the KPt2 (311) surface (Fd-3m) was studied in r2SCAN meta-GGA, where its surface energy equals 1.05 J/m².
the Cd3BeS4 (010) surface (Pmn2_1) was studied in r2SCAN meta-GGA, where its surface energy equals 0.43 J/m².